Computed values

compound, space group, functional, computed energy gap [eV]
Zn2Ti2O5, C2/m, r2SCAN+U, 0.70